Crystal, Space group, Case, Functional, Remark, Result
SiH₃Cl* → SiH₂Cl* + H* on the Si-terminated NbSi₂(101̄2) surface with 7.8 CH₃O/nm² preadsorbed, -, 1.53 nm² cell, harmonic transition-state theory on RPBE//rev-vdW-DF2, "the surface itself rearranges; the layer rearranges into a higher form than its reference, and a lower one may exist; the barrier may be far too high, as the top wasn't joined to the reactant; no saddle, as the path falls straight to the products", "base-10 logarithm of the per-site reverse rate constant in s⁻¹ at 300 °C and unit coverages 6.0; log10 of the reactive sticking coefficient at 300 °C, neglecting site blocking by the layer -21.6"
gaseous ScH(NMe2)2, -, name: bis(dimethylamido)hydridoscandium, r2SCAN-D4//ωB97X-D3(BJ), not checked against measurements, vertical ionization energy 7.38 eV; adiabatic IE 7.23 eV; adiabatic electron affinity (AEA) 0.43 eV; E(neutral) − E(anion) at the anion's equilibrium geometry 0.62 eV
ordered ZnSe₀.₂₅S₀.₇₅, P4̄3m, "Clᵢ, an ordered alloy", HSE, the guest may have taken a host atom's site, distance between Cl and its nearest neighbor Zn in the +1 charge state 2.37 Å
SiC, F4̄3m, "N_Si substitutional defect at a 30° Shockley partial with C core, Burgers vector 1/6⟨112⟩, line along ⟨110⟩, glide plane (111), core structure: glide set, with its core atoms paired along the line, one defect per 12.3 Å of line", r²SCAN, -, "distance between N and its closest neighboring atom at the core, charge 0 1.52 Å; Löwdin charge on N at the dislocation core in charge state 0 -0.13 e; Hirshfeld magnetic moment of N at the dislocation core in charge state 0 0.17 Bohr magnetons; distance from the dislocation core center to the most stable site, q = 0 2.2 Å; ΔV/V (Voronoi) of its most favorable site in the clean core (q = 0) 0.4 %"